Simulation summary

With r²SCAN, we obtain for a (100) film of CaAgCuSi2 (about 8 Å thick, with Pd for the outermost Ag) a DOS within ~0.2 eV of EF of 0.479 states/eV per atom.